| Crystal | Symmetry | Functional | Incompressibility [GPa] |
|---|---|---|---|
| C6H22F4N2Sn | P-1 | PET-MAD-S 1.6+D3(BJ) (machine-learned potential) | 10 |